Within PBE0-D3(BJ)//ωB97X-D3(BJ), the gas-phase oxidative addition Rh(C2H4)Cp + CH3CH2I → Rh(C2H4)(C2H5)CpI (remark: the same calculation in ωB97M-V missed its lab check on activation energies; backside and radical paths weren't searched) is found to have an activation enthalpy ΔH‡ at 298 K for the singlet pathway from isolated reactants of -0.4 kJ/mol. the formation of SiH2ISiCl2I from SiH2I2 and SiCl2 via gas-phase insertion was studied in CCSD(T)//ωB97X-D3(BJ) (remark: the same calculation in ωB97M-V missed its lab check on activation energies; its basis overbinds saddles with such heavy atoms, so the barrier is probably too low), where its activation enthalpy ΔH‡ at 298 K for the singlet pathway from isolated reactants equals 33.9 kJ/mol. the gas-phase reaction TaMe5 + HF → TaMe4F + CH4 was studied in CCSD(T)//PBE0-D3(BJ) (remark: not checked against measurements; the reactants first form a complex; the barrier from the reactants' complex may be much higher), where its apparent enthalpy barrier of the single step at 298 K, relative to infinitely separated reactants equals -6.3 kJ/mol. the gas-phase reaction SiH2Cl2 + HF → SiHFCl2 + H2 was studied in PBE0-D3(BJ) (remark: not checked against measurements; the barrier from the reactants' complex may be much higher), where its apparent enthalpy barrier of the single step at 298 K, relative to infinitely separated reactants equals 116.6 kJ/mol and its activation entropy ΔS‡ at 298 K and 1 bar, elementary step, referenced to the isolated reactants equals -130 J/(mol K). Within r2SCAN-D4//PBE0-D3(BJ), the gas-phase reaction MgEt2 → MgHEt + C2H4 (remark: not checked against measurements) is found to have a single-step barrier height in enthalpy at 298 K of 114.6 kJ/mol. Within ωB97M(2)//PBE0-D3(BJ), the gas-phase reaction Sb(OEt)3 + H2O → Sb(OH)(OEt)2 + EtOH (remark: not checked against measurements; the barrier from the reactants' complex may be much higher) is found to have an apparent enthalpy barrier of the single step at 298 K, relative to infinitely separated reactants of 42.1 kJ/mol. Within PBE0-D3(BJ), the gas-phase reaction Ru(iPr-amd)2(CO)2 + H2 → RuH(iPr-amd)(CO)2 + HiPr-amd (iPr-amd: N,N'-diisopropylacetamidinato) (remark: not checked against measurements; oxidative addition wasn't searched) is found to have an apparent enthalpy barrier of the single step at 298 K, relative to infinitely separated reactants of 116.5 kJ/mol and an activation entropy ΔS‡ at 298 K and 1 bar, elementary step, referenced to the isolated reactants of -123 J/(mol K). the gas-phase reaction Si3H8 + H2O → SiH2(SiH3)(OH) + SiH4 was studied in CCSD(T)//PBE0-D3(BJ) (remark: not checked against measurements; the barrier from the reactants' complex may be much higher), where its apparent enthalpy barrier of the single step at 298 K, relative to infinitely separated reactants equals 170.8 kJ/mol. the gas-phase reaction PH2(iBu) → PH + isobutane was studied in ωB97M-V//PBE0-D3(BJ) (remark: not checked against measurements; the program warned about an electronic state; the products need a change of spin), where its single-step barrier height in enthalpy at 298 K equals 254.1 kJ/mol, its ΔG^‡ for one step at 298 K, 1 bar equals 252 kJ/mol, its ΔG^‡ for one step at 500 K, 1 bar equals 251 kJ/mol and its ΔG^‡ for one step at 700 K, 1 bar equals 251 kJ/mol. the gas-phase reaction ZrCl3(NiPr2) → ZrCl3(NHiPr) + propene was studied in PBE0-D3(BJ) (remark: not checked against measurements), where its single-step barrier height in enthalpy at 298 K equals 267.9 kJ/mol and its ΔS‡ (298 K, 1 bar), one step equals 19 J/(mol K). the gas-phase reaction Al(CH3CH(CH3)O)(N(CH3)2)2 → AlH(N(CH3)2)2 + CH3C(CH3)O was studied in ωB97M-V//PBE0-D3(BJ) (remark: this method missed its lab check on main-group barriers; the saddle lies below the separated products), where its activation enthalpy of an individual reaction step at 298 K equals 149.8 kJ/mol. the gas-phase abstraction Ru(C2H5)Cp(CO)2 + NH2 → Ru(CH3CH)Cp(CO)2 + NH3 was studied in PW6B95-D3(BJ)//ωB97X-D3(BJ) (remark: the same calculation in ωB97M-V missed its lab check on activation energies), where its H(TS) − H(separated reactants) at 298 K on the doublet (S = 1/2) surface equals -0.5 kJ/mol. Within PBE0-D3(BJ), the gas-phase reaction Ti(NEt2)4 → Ti(NHEt)(NEt2)3 + C2H4 (remark: not checked against measurements) is found to have a single-step barrier height in enthalpy at 298 K of 254.5 kJ/mol and a ΔS‡ (298 K, 1 bar), one step of -8 J/(mol K). Within CCSD(T)//PBE0-D3(BJ), the gas-phase reaction Zn(OtBu)2 + H2S → Zn(OtBu)(SH) + tBuOH (remark: not checked against measurements; the reactants first form a complex; the barrier from the reactants' complex may be much higher) is found to have an apparent enthalpy barrier of the single step at 298 K, relative to infinitely separated reactants of -16.3 kJ/mol. Within ωB97M-V//ωB97X-D3(BJ), the gas-phase formation of HfClF3 and HF from HfF4 and HCl by protonolysis (remark: this method missed its lab check on activation energies; the saddle lies below the separated products) is found to have an activation enthalpy ΔH‡ at 298 K for the singlet pathway from isolated reactants of 9.2 kJ/mol. Within ωB97M-V//PBE0-D3(BJ), the gas-phase reaction Mo(EtCp)2H2 + NH3 → Mo(EtCp)H2(NH2) + EtCpH (remark: not checked against measurements; the saddle lies below the separated products; the barrier from the reactants' complex may be much higher) is found to have an apparent enthalpy barrier of the single step at 298 K, relative to infinitely separated reactants of 217.5 kJ/mol, a one-step Gibbs free energy barrier at 298 K and 1 bar relative to the separated reactants of 263 kJ/mol, a one-step Gibbs free energy barrier at 500 K and 1 bar relative to the separated reactants of 296 kJ/mol and a one-step Gibbs free energy barrier at 700 K and 1 bar relative to the separated reactants of 327 kJ/mol. the gas-phase reaction AlCl2(NEtMe) → AlHCl2 + MeN=CHMe was studied in CCSD(T)//PBE0-D3(BJ) (remark: not checked against measurements; the saddle lies below the separated products), where its single-step barrier height in enthalpy at 298 K equals 147.4 kJ/mol. Within PBE0-D3(BJ)//ωB97X-D3(BJ), the gas-phase reaction HfI4 + Si(NH2)(OSiH3)3 → Hf(NHSi(OSiH3)3)I3 + HI (second reactant: a molecular model of an amino group on oxide; surface modeled: silicon oxynitride) (remark: not checked against measurements; another of the model's groups binds in the highest saddle, which may lie too low) is found to have an activation enthalpy ΔH‡ at 298 K for the singlet pathway from isolated reactants of 12.1 kJ/mol. the homogeneous gas reaction in which Ru(C6H6) oxidatively adds HI to afford RuH(C6H6)I was studied in r2SCAN-D4//ωB97X-D3(BJ) (ωB97X-V for some structures) (remark: the same calculation in ωB97M-V missed its lab check on activation energies), where its ΔH‡(298 K) relative to separated reactants on the triplet surface equals -79.8 kJ/mol. the gas-phase reaction ZrEt4 + H2S → ZrEt3(SH) + C2H6 was studied in ωB97M-V//PBE0-D3(BJ) (remark: not checked against measurements; the barrier from the reactants' complex may be much higher), where its apparent enthalpy barrier of the single step at 298 K, relative to infinitely separated reactants equals 2.5 kJ/mol, its one-step Gibbs free energy barrier at 298 K and 1 bar relative to the separated reactants equals 57 kJ/mol, its one-step Gibbs free energy barrier at 500 K and 1 bar relative to the separated reactants equals 93 kJ/mol and its one-step Gibbs free energy barrier at 700 K and 1 bar relative to the separated reactants equals 128 kJ/mol. the gas-phase reaction Rh(iPr-amd)(cod) + NH3 → Rh(NH2)(cod) + HiPr-amd (cod: 1,5-cyclooctadiene, iPr-amd: N,N'-diisopropylacetamidinato) was studied in r2SCAN-D4//PBE0-D3(BJ) (remark: not checked against measurements; the saddle lies below the separated products; the barrier from the reactants' complex may be much higher), where its apparent enthalpy barrier of the single step at 298 K, relative to infinitely separated reactants equals -3.9 kJ/mol. the gas-phase reaction BH3 → BH + H2 was studied in rev-vdW-DF2//ωB97M-V (remark: the same calculation in ωB97M-V missed its lab check on main-group barriers; the saddle lies below the separated products), where its activation enthalpy of an individual reaction step at 298 K equals 345.2 kJ/mol. Within PBE0-D3(BJ)//ωB97X-D3(BJ), the gas-phase reaction RuCp2 + SiH(NH2)3 → RuHCp + Si(NH2)3(cyclo[CHCHCHCHCH]) (second reactant: a molecular model of a hydride on nitride; surface modeled: silicon nitride) (remark: not checked against measurements; the saddle lies below the separated products; another of the model's groups binds in the highest saddle, which may lie too low) is found to have an activation enthalpy ΔH‡ at 298 K for the singlet pathway from isolated reactants of 197.8 kJ/mol. the gas-phase oxygen transfer Ir(EtCp) + N2O → IrO(EtCp) + N2 was studied in ωB97M-V//ωB97X-D3(BJ) (remark: this method missed its lab check on activation energies; strong spin-orbit coupling is left out), where its ΔH‡(298 K) relative to separated reactants on the triplet surface equals -130.3 kJ/mol. the gas-phase reaction ZnMe(OiPr) → ZnHMe + Me2CO was studied in ωB97M-V//PBE0-D3(BJ) (remark: not checked against measurements), where its single-step barrier height in enthalpy at 298 K equals 133.5 kJ/mol, its ΔG^‡ for one step at 298 K, 1 bar equals 136 kJ/mol, its ΔG^‡ for one step at 500 K, 1 bar equals 136 kJ/mol and its ΔG^‡ for one step at 700 K, 1 bar equals 137 kJ/mol. Within PW6B95-D3(BJ)//ωB97X-D3(BJ), the homogeneous gas reaction TiBr4 + H → TiBr3 + HBr (abstraction by H) (remark: the same calculation in ωB97M-V missed its lab check on activation energies) is found to have a H(TS) − H(separated reactants) at 298 K on the doublet (S = 1/2) surface of 12.3 kJ/mol. Within ωB97M-V//PBE0-D3(BJ), the gas-phase reaction Mo(NMe2)6 + NH3 → Mo(NH2)(NMe2)5 + HNMe2 (remark: not checked against measurements; the barrier from the reactants' complex may be much higher) is found to have an apparent enthalpy barrier of the single step at 298 K, relative to infinitely separated reactants of 253.5 kJ/mol, a one-step Gibbs free energy barrier at 298 K and 1 bar relative to the separated reactants of 305 kJ/mol, a one-step Gibbs free energy barrier at 500 K and 1 bar relative to the separated reactants of 338 kJ/mol and a one-step Gibbs free energy barrier at 700 K and 1 bar relative to the separated reactants of 371 kJ/mol. Within ωB97M-V//PBE0-D3(BJ), the gas-phase reaction SiPh(OMe)3 + H2O → Si(OH)(OMe)3 + C6H6 (remark: not checked against measurements; the barrier from the reactants' complex may be much higher) is found to have an apparent enthalpy barrier of the single step at 298 K, relative to infinitely separated reactants of 147.6 kJ/mol, a one-step Gibbs free energy barrier at 298 K and 1 bar relative to the separated reactants of 200 kJ/mol, a one-step Gibbs free energy barrier at 500 K and 1 bar relative to the separated reactants of 235 kJ/mol and a one-step Gibbs free energy barrier at 700 K and 1 bar relative to the separated reactants of 268 kJ/mol. the gas-phase silylation Ni(tmeda)Cl2 + Si2H6 → Ni(tmeda)(SiH3)Cl + SiH3Cl (tmeda: tetramethylethylenediamine) was studied in ωB97M-V//ωB97X-D3(BJ) (remark: not checked against measurements), where its activation enthalpy ΔH‡ at 298 K for the singlet pathway from isolated reactants equals 100.7 kJ/mol. Within ωB97M(2)//PBE0-D3(BJ), the gas-phase reaction AsEt3 + NH3 → AsEt2(NH2) + C2H6 (remark: not checked against measurements; the barrier from the reactants' complex may be much higher) is found to have an apparent enthalpy barrier of the single step at 298 K, relative to infinitely separated reactants of 265.4 kJ/mol. Within r2SCAN-D4//PBE0-D3(BJ), the gas-phase reaction Zn(OtBu)2 + NH3 → Zn(NH2)(OtBu) + tBuOH (remark: not checked against measurements; the saddle lies below the separated products; the reactants first form a complex; the barrier from the reactants' complex may be much higher) is found to have an apparent enthalpy barrier of the single step at 298 K, relative to infinitely separated reactants of -9.5 kJ/mol. Within r2SCAN-D4//ωB97X-D3(BJ), the vapor-phase ligand metathesis of MoOCl3 with Si2H6 giving MoH(O)Cl2 and SiH3SiH2Cl (remark: not checked against measurements) is found to have a H(TS) − H(separated reactants) at 298 K on the doublet (S = 1/2) surface of 53.0 kJ/mol.